Computed values

scalar-relativistic LDA predicts that an isolated pair of neutral Se and Cd atoms (lowest electronic state found, relative to the separate atoms) (remark: not checked against measurements) has an interaction potential at an internuclear distance of 2.2 Å of -1.606 eV and an interaction potential at an internuclear distance of 2.4 Å of -1.658 eV.
scalar-relativistic MP2 predicts that a single gas-phase pair of neutral Pd and Hf atoms (lowest-energy electronic solution found, vs. two non-interacting atoms) (remark: not checked against measurements; lacks spin-orbit coupling, which matters here; far from CCSD(T), as second order isn't enough) has an interaction potential at an internuclear distance of 1.5 Å of 15.46 eV, an interaction potential at an internuclear distance of 1.6 Å of 7.426 eV and an interaction potential at an internuclear distance of 1.8 Å of -0.607 eV.
scalar-relativistic ωB97M-V gives an isolated pair of neutral C and Cr atoms (lowest electronic state found, relative to the separate atoms) (remark: not checked against measurements) an interaction potential at an internuclear distance of 0.1 Å of 10412.2 eV, an interaction potential at an internuclear distance of 0.125 Å of 7286.2 eV, an interaction potential at an internuclear distance of 0.15 Å of 5342.8 eV, an interaction potential at an internuclear distance of 0.2 Å of 3100.6 eV, an interaction potential at an internuclear distance of 0.25 Å of 1922.5 eV and an interaction potential at an internuclear distance of 0.3 Å of 1261.3 eV.
scalar-relativistic MP2 predicts that an isolated pair of neutral Te and Xe atoms (lowest electronic state found, relative to the separate atoms) (remark: not checked against measurements) has an interaction potential at an internuclear distance of 3.75 Å of -0.004 eV.